{"formula": "Sc₂B₂O₄SeS", "sg": "Cm", "xc": "HSE06", "computed smallest direct gap [eV]": 3.120}